compound	system	functional	remark	IE_v [eV]	adiabatic IE [eV]
gaseous InMe(PH3)	name: methyl(phosphine)indium	CCSD(T)//ωB97X-D3(BJ)	not checked against measurements	7.19	6.91